crystal, case, theory, result
aqueous [Ga(C₃H₆NO₂)(H₂O)₄]²⁺ ion, "octahedral, singlet, ligand bound by 1 amine N and 1 carboxyl O; ligand, in any protonation state: L-alaninate", B3LYP-D4/C-PCM with 12 explicit outer waters, Ga–O(ligand carboxyl) bond distance (mean) 1.981 Å; mean Ga–N_amine distance 2.063 Å; average Ga–O distance to the coordinated water molecules 2.006 Å; count of donated hydrogen bonds to outer-sphere water 8; number of HOH···solute hydrogen bonds from the outer waters 2
[Ga(C₄H₂O₄)(H₂O)₄]⁺ dissolved in water, "octahedral, singlet, ligand bound by 2 carboxyl O; ligand, in any protonation state: maleate", B3LYP-D4/C-PCM with 12 explicit outer waters, Ga–O(ligand carboxyl) bond distance (mean) 1.946 Å; average Ga–O distance to the coordinated water molecules 2.005 Å; count of donated hydrogen bonds to outer-sphere water 8; number of HOH···solute hydrogen bonds from the outer waters 4